Simulation summary

Formula & Symmetry & System & Method & Remark & Result \\
\hline
slab model of the monoclinic ZrO$_{2}$ ($\bar{1}$11) surface (P21/c, free-standing, 5 cation layers) & - & 44 Å² surface cell, 5 H$_{2}$O added to each of the top and bottom faces & one-shot HSE06 on r2SCAN+rVV10 orbitals and geometries & not checked against measurements; some molecules are loosely bound and turn easily; sensitive to the arrangement of H; the k-mesh can miss a band edge & ionisation energy (mean of both faces) 6.49 eV; χ (mean of both faces) 1.09 eV; computed band-gap energy (counting any surface states) 5.4 eV \\
amorphous mixed oxide of indium, gallium and zinc in the atomic proportions 3:1:1 & - & O atom (bonded to 1 In and 3 Zn; 2.65 Å from the defect) at interstitial H (charge -1; as H on metal; nearest metals In at 1.9 Å, In at 1.9 Å, Ga at 2.7 Å, Zn at 3.0 Å and Zn at 3.0 Å) & HSE06 on r2SCAN geometries & such values missed their lab check; a learned potential made the glass; usually not the lowest form at this charge; includes a lasting rearrangement of the glass & oxygen-17 quadrupolar coupling C_Q 2.84 MHz \\
aqueous conversion of [Co(C2HO4)(H2O)5]⁺ (octahedral, quartet, ligand bound by 1 carboxyl O, protonated at carboxyl O) to [Co(C2HO4)(H2O)4]⁺ (octahedral, quartet, ligand bound by 2 carboxyl O, protonated at carboxyl O) & - & balanced by liquid water; ligand, in any protonation state: oxalate & ωB97M-V/SMD//B3LYP-D4 with 12 explicit outer waters and a learned potential's vibrations & not checked against measurements; unsure by about 10 kJ/mol & change in standard Gibbs free energy at 25 °C 2.0 kJ/mol \\
amorphous Si$_{3}$N$_{4}$ with surface densities of 4.3 NH$_{2}$ and 4.3 NH per nm² & - & reaction [C2H3O2]* + Hf(MeCp)2Me(OMe) → Me* + [C2H3O2]Hf(MeCp)2(OMe) (Hf(MeCp)2Me(OMe) = methoxo(methyl)bis(methylcyclopentadienyl)hafnium) at a full inhibitor layer of acetic acid (bound by AcOH + NH2* → C2H3O2* + NH3; 4.3 per nm²), less one molecule per cell,, 1.16 nm² surface unit cell & optB88-vdW//r2SCAN+rVV10 & not checked against measurements; its edge-sharing tetrahedra may be unusually reactive; one patch of a glass that a learned potential made; the slab has a lower form & reaction energy to the adsorbed products, relative to the separated reactants -1.72 eV; ΔE, separated reactants → separated products -0.66 eV \\
diamond cubic Si & Fd-3m & vacancy of Si, net spin 1 μB at charge +1 and 0 μB at charge 0 & r2SCAN & the spin is unsure; may be wrong, to judge by measurements; this method missed its lab check & donor level (0/+) above E$_{v}$ 0.04 eV; donor level (0/+) below E$_{c}$ 0.73 eV \\
bixbyite In2O3 & Ia-3 & interstitial O next to interstitial O, charge -2 & r2SCAN & - & atoms-in-molecules (AIM) charge of one oxygen atom 4.1 Å from the defect's center -1.28 e; atoms-in-molecules (AIM) charge of one indium atom 4.2 Å from the defect's center 1.96 e; atoms-in-molecules (AIM) charge of one oxygen atom 4.3 Å from the defect's center -1.28 e; atoms-in-molecules (AIM) charge of one oxygen atom 4.6 Å from the defect's center -1.28 e \\
ligand exchange between [SiO$_{2}$(OH)$_{2}$]²⁻ and C$_{6}$H$_{8}$O$_{7}$ in water (yielding [Si(C$_{6}$H$_{5}$O$_{7}$)(OH)$_{3}$]²⁻ + H$_{2}$O) & - & ligand, in any protonation state: citrate & LC-ωPBE-D3(BJ)/SMD//B3LYP-D4 with no outer waters & not checked against measurements, and ωB97M-V/SMD's mean absolute error on binding constants is 8.1 log units & logarithmic equilibrium constant log K at 25 °C 29.1 \\
the gas-phase oxidative addition RhCl(PF3)2 + CH3CH2I → Rh(C2H5)ClI(PF3)2 & - & - & ωB97M-V//ωB97X-D3(BJ) & this method missed its lab check on activation energies; backside and radical paths weren't searched & ΔH‡ (298 K, singlet path, vs. separated reactants) 5.2 kJ/mol \\